First-principles data

r2SCAN+rVV10 predicts that KBiSe2 (space group C2/c) has a binding energy of a hydrogen-like donor of 2.1 meV, an orbital radius of a hydrogen-like donor of 74.7 Å and a static permittivity that screens a point charge of 48.6. r2SCAN meta-GGA predicts that the RhTcV6 (114) surface (space group I4/mmm, No. 139) has a work function of 4.7 eV. r2SCAN meta-GGA gives CoCu2Be8Al (space group R3m) a volume of 9 Å³ per atom. DFT (PBEsol) predicts that the (111) surface of half-Heusler TaCoSn (space group F-43m) (no spin) (remark: may be polar) has a surface energy of 2.3 J/m². r2SCAN meta-GGA gives HgDy4S2 (space group Cmcm, No. 63) an energy of formation of -1.5 eV per atom. r2SCAN+rVV10 predicts that NbSe2 (space group P-62c, No. 190) has a density of 5.95 g/cm³, an energy above competing phases of 15 meV/atom, a cohesive energy of 5.05 eV/atom and a states at Fermi level of 0.36 per eV per atom. When NbSe2 (2H, P63/mmc) is measured, the density is 6.3 g/cm³. r2SCAN meta-GGA predicts that GaZn2SbN4 (space group P-3m1, No. 164) has an electronic permittivity by r2SCAN of 7.59. r2SCAN meta-GGA predicts that the Si2BP (100) surface (space group I-42d, No. 122) has a surface energy of 1.7 J/m². r2SCAN meta-GGA predicts that MoO2 (space group Pnma, No. 62) has a density of 6.57 g/cm³, an energy above competing phases of 6 meV/atom and a cohesive energy of 5.87 eV/atom. When MoO2 (P21/c) is measured, the cohesive energy is 6.03 eV per atom (atomization enthalpy at 298 K, from measured heats, thermochemical cycle). When MoO2 (monoclinic (distorted rutile), P21/c) is measured, the density is 6.5 g/cm³. r2SCAN meta-GGA gives the (100) surface of RhPdAl2 (space group Pmma) a surface energy of 1.5 J/m². r2SCAN meta-GGA gives V2Cd2O7 (space group C2/m, No. 12) a net moment of 0.0 μB per atom. r2SCAN meta-GGA predicts that Ta4Ni12C (space group Cmmm) (no spin) has a calculated band gap of 0.0 eV. r2SCAN meta-GGA gives the RhRuLa2Ge2 (001) surface (space group P-4m2, No. 115) a work function of 2.1 eV. r2SCAN+D4 predicts that HfTe3 (space group P21/m, No. 11) has an exfoliation energy of 18.7 meV/Å². HSE06+D3 gives Ge7Se12F4 (space group P-4, No. 81) a calculated band gap of 2.5 eV. r2SCAN meta-GGA predicts that the AlMg2CaSrLiN4 (11-2) surface (space group C2/m, No. 12) has a surface energy of 1.0 J/m². r2SCAN meta-GGA predicts that the CoFe3Zr2 (02-21) surface (space group R-3m, No. 166) has a work function of 4.1 eV. r2SCAN meta-GGA gives TaAuO4 (space group P2/c, No. 13) an energy of formation of -1.8 eV per atom. r2SCAN meta-GGA gives B3AsP2 (space group Cc, No. 9) a net moment of 0.0 μB per atom. r2SCAN+U predicts that the HfMnMgO4 (102) surface (space group P4122, No. 91) has a surface energy of 1.6 J/m². r2SCAN+U gives CuMg4O5 (space group Pnnm) a shear modulus of 113 GPa and a Young's modulus of 275 GPa. the study of a magnetic slab (r2SCAN) predicts that Mn2AsTe (space group I-42d, No. 122) has a rise of the most magnetic element's moment at the face of -0.01 μB. r2SCAN meta-GGA predicts that Al4Au3Pt (space group R3, No. 146) has a density of 11.66 g/cm³, an energy above competing phases of 91 meV/atom, a cohesive energy of 4.30 eV/atom and a states at Fermi level of 0.23 per eV per atom. r2SCAN meta-GGA predicts that the NbCsTeO6 (102) surface (space group P4122, No. 91) (remark: may be polar) has a surface energy of 1.1 J/m². r2SCAN meta-GGA predicts that HfYSb (space group P4/nmm, No. 129) has a volume of 25 Å³ per atom. r2SCAN+D4 gives Bi2Te3 (space group P-3c1, No. 165) a net moment of 0.0 μB per atom. r2SCAN meta-GGA gives CdZnGe2As4 (space group I-4) a shear modulus of 37 GPa and a Young's modulus of 93 GPa. r2SCAN+rVV10 predicts that BeZnMgTe3 (space group P61, No. 169) has a shear modulus of 23 GPa and a Young's modulus of 59 GPa. r2SCAN meta-GGA predicts that ReScN3 (space group R3c, No. 161) (spin polarization neglected) has a volume of 11 Å³ per atom. r2SCAN meta-GGA gives Zn11Cs8GeS16 (space group P1, No. 1) a net moment of 0.0 μB per atom. a search for hops corrected in HSE06 (with a learned potential, which alone relaxed some or all structures) predicts that La2BaO4 (space group P21/m, No. 11) (remark: here with no correction for the supercell's size) has a migration barrier for interstitial Cu along the easiest path, by HSE06 of 0.94 eV. r2SCAN+U predicts that Magnéli phase Ti6O11 has a bulk modulus of 192 GPa.